| Crystal | Symmetry | Case | Functional | Remark | Conduction-band effective mass [m0] |
|---|---|---|---|---|---|
| BaCaAl4Se4Te4 | C222 | +0.75% uniaxial strain along [010] | r²SCAN | - | 0.45 |
| Al2SSe2 | P-3m1 | - | r2SCAN+D3(BJ) | - | 0.33 |
| ZnHfO3 | R-3c | - | HSE06 | - | 0.40 |
| MnN₂S₂ | P3̄m1 | - | TASK | - | 0.77 |
| Cs2Rb2TeSe | P21/m | - | PBEsol | doubtful: it relaxed to a cell whose proportions differ from the given one's by over 8% | 0.31 |
| Mg₃As₂ | C2/m | - | SOGGA11 | doubtful | 0.12 |
| Bi2CN2O2 | P-3m1 | - | mTASK | - | 0.57 |
| Al6N5As | R3 | -0.5% biaxial strain in the (0001) plane | TASK | - | 0.29 |
| Ta₂MgO₆ | P4₂/mnm | - | TPSS | - | 1.47 |
| WY₆S₁₂ | R3̄ | - | PBEsol | - | 0.69 |
| AgC₂N₃ | Pnma | +1.2% biaxial strain parallel to (100) | r²SCAN | doubtful | 0.74 |
| C15H15N3O2 | P-1 | at 1 GPa | vdW-DF-C09 | - | 3.11 |